Computed values

BP (F-43m) with Se replacing 1.56% of the P atoms (6.7×10²⁰ cm⁻³), periodic array of neutral dopants, at the undoped r2SCAN lattice, no spin-orbit coupling / HSE06 on r2SCAN geometries (remark: not checked against measurements) / n/ND 1 / computed host Eg without dopants 1.963 eV